Q: What does PBE give for ZnCu₂ (space group I4/mmm, tetragonal) (constrained to the MgCu₂ lattice) (remark: doubtful)?
A: The average v_F is 11.31 10⁵ m/s.

Task: estimate the PBEsol result for L12 TiPt₃ (+0.5% isotropic strain within the (110) plane).
Answer: average v_F 2.743 10⁵ m/s, energy difference ΔE with respect to the unstrained lattice 1.059 meV/atom and average in-plane normal stress (+ tensile, − compressive) 2.435 GPa

Q: What does LDA give for ZrSe2 (space group Fm-3m)?
A: The average v_F is 3.272 10⁵ m/s, the elastic constant C11 is 173.4 GPa, the elastic constant C12 is 61.54 GPa and the elastic constant C44 is -13.68 GPa.

Q: What does PBE give for hcp Sn (remark: doubtful)?
A: The average v_F is 12.62 10⁵ m/s.

Task: estimate the PBEsol result for AuNiSeTe (space group R3m, rhombohedral) (at p = 12 GPa).
Answer: average v_F 6.539 10⁵ m/s

Task: estimate the PBEsol result for AuSn₃ (space group Pm3̄m, cubic).
Answer: average v_F 9.290 10⁵ m/s

Q: What does PBE+SOC give for 4H hexagonal Ag (remark: doubtful)?
A: The average v_F is 13.59 10⁵ m/s.

Q: What does LDA give for AuGaTe₂ (space group P3m1, trigonal) (+2% isotropic strain within the (0001) plane) (remark: doubtful)?
A: The average v_F is 3.674 10⁵ m/s.

Q: What does PBE give for AgGaOSe (space group R3m, rhombohedral) (constrained to the AgGaOS lattice) (remark: doubtful)?
A: The average v_F is 4.610 10⁵ m/s.

Q: What does SCAN give for CaSn (space group Cmcm, orthorhombic) (remark: doubtful)?
A: The average v_F is 4.103 10⁵ m/s.

Q: What does PBEsol+D3(BJ) give for AuAg2Sb (space group P-6m2) (remark: doubtful)?
A: The average v_F is 9.873 10⁵ m/s.

Q: What does LDA give for Ni (space group I4/mmm, tetragonal) (at p = 4 GPa)?
A: The average v_F is 3.232 10⁵ m/s and the highest spin magnetic moment among all atomic sites is 0.597 μ_B.
Experimentally, Ni (fcc, Fm-3m) at ambient pressure has an ordered moment of 0.6 μB (for Ni, 0 K, neutron diffraction).

Task: estimate the PBE result for CdAl (space group Fd3̄m, cubic).
Answer: average v_F 12.50 10⁵ m/s

Task: estimate the r2SCAN result for gamma-TiH (space group P4₂/mmc, tetragonal) (-1.2% isotropic strain within the (001) plane).
Answer: average v_F 2.782 10⁵ m/s, energy difference ΔE with respect to the unstrained lattice 1.895 meV/atom and average in-plane normal stress (+ tensile, − compressive) -2.448 GPa

Task: estimate the rVV10 result for TiSTe (space group P3m1, trigonal).
Answer: average v_F 2.517 10⁵ m/s

Q: What does LAK give for NiAg₂ (space group I4/mmm, tetragonal)?
A: The average v_F is 5.340 10⁵ m/s.